Task: estimate the PET-OMat-S (machine-learned potential) result for the (001) surface of Ni [Fm-3m] (3.5 Å film).
Answer: surface energy γ 2.36 J/m²
Experimentally, Ni (Fm-3m) has a mean surface energy of 2.28 J/m² (crystal-vapor).

Q: What does DFT (PBEsol) give for the VW<sub>3</sub>Ge<sub>2</sub>Si<sub>6</sub>(100) surface [C2/m, no. 12] (11.8 Å thick film)?
A: The surface energy γ is 2.38 J/m².

Q: What does rigid-ion Morse (force field) give for the (010) facet of dizinc stannate (Zn<sub>2</sub>SnO<sub>4</sub>) [Pbam, no. 55] (4.9 Å thick film)?
A: The surface energy γ is 0.91 J/m².

Task: estimate the DFT (PBE) result for the (11-20) facet of silver aluminum ditelluride (AgAlTe<sub>2</sub>) [P3m1, no. 156] (8.8 Å thick film) (remark: doubtful: it includes the strain energy of another functional's geometry).
Answer: surface energy γ 0.00 J/m²

Q: What does r2SCAN meta-GGA give for the RbAuI<sub>3</sub>(100) surface [C2/m, no. 12] (11.7 Å thick film)?
A: The surface energy γ is 0.13 J/m².

Q: What does DFT (PBEsol) give for the HfTi<sub>2</sub>N<sub>3</sub>(110) surface [I4/mmm, no. 139] (6.5 Å thick film)?
A: The surface energy γ is 1.52 J/m².

Task: estimate the DFT-LDA result for the monoclinic zirconium(IV) oxide(001) surface (10.6 Å thick film) (remark: doubtful: it includes the strain energy of another functional's geometry).
Answer: surface energy γ 1.82 J/m²
As measured, ZrO2 (monoclinic, P21/c) has a mean surface energy of 2.9 J/m² (surface enthalpy, hydrated surface, averaged over facets, calorimetry on nanoparticles).

Q: What does rSCAN give for the tetragonal silver gallium disulfide(110) surface (6.1 Å thick film) (remark: doubtful: it includes the strain energy of another functional's geometry)?
A: The surface energy γ is 0.46 J/m².

Task: estimate the PET-OMAD-S (machine-learned potential) result for the ordered In<sub>0.5</sub>Al<sub>0.5</sub>P(11-20) surface [P3m1, no. 156] (8.0 Å thick film).
Answer: surface energy γ 0.73 J/m²

Q: What does PET-OMat-S (machine-learned potential) give for the KMgBi(100) surface [P4/nmm, no. 129] (9.7 Å thick film)?
A: The surface energy γ is 0.35 J/m².

Q: What does DFT-LDA give for the D019 Ti<sub>3</sub>Sn(0001) surface (4.7 Å thick film) (remark: doubtful: it includes the strain energy of another functional's geometry)?
A: The surface energy γ is 1.78 J/m².

Task: estimate the DFT (PBEsol) result for the face-centered cubic gold(111) surface (7.1 Å thick film).
Answer: surface energy γ 0.96 J/m²
As measured, Au (Fm-3m) has a mean surface energy of 1.41 J/m² (at melting point, in vacuum, zero creep).

Q: What does DFT (PBE) give for the (110) surface of Heusler TiRu2Al [Fm-3m] (12.8 Å film) (remark: doubtful: it includes the strain energy of another functional's geometry)?
A: The surface energy γ is 2.37 J/m².

Task: estimate the DFT (PBE) result for the (11-20) surface of WC-type NbN [P-6m2] (5.9 Å film).
Answer: surface energy γ 2.80 J/m²

Task: estimate the r2SCAN meta-GGA result for the Ru<sub>2</sub>FeSi(110) surface [Fm-3m, no. 225] (4.2 Å thick film) (remark: doubtful: it includes the strain energy of another functional's geometry).
Answer: surface energy γ 2.47 J/m²

Task: estimate the DFT (PBEsol) result for the rock-salt strontium monosulfide(110) surface [Fm-3m, no. 225] (4.2 Å thick film).
Answer: surface energy γ 0.75 J/m²